First-principles data

Compound; Functional; Remark; Result
Cmc21 MoP2(111) on Fm-3m CaS(100), fit 2; r2SCAN+rVV10; this method failed a lab check: work of separation; interface separation energy 0.676 J/m^2
Fm-3m NbN(100) on P63mc AlN(10-10); r2SCAN+rVV10 with HSE06 band edges; this method failed a lab check: a barrier's change between two metals on one substrate; "Φ_Bn 2.62 eV; Φ_Bp 3.02 eV"
Ir(001)/LiF(001) (rock salt structure) interface; r2SCAN+rVV10; -; interface distance d_int 2.96 angstrom
MgBr2(0001)/HgCdTe2(112) [zincblende (110)] stack, lattice match 3; r2SCAN+rVV10 with HSE06 band edges; -; "valence band discontinuity ΔE_v (positive if higher in the film) -2.73 eV; conduction band discontinuity ΔE_c (positive if higher in the film) 2.30 eV"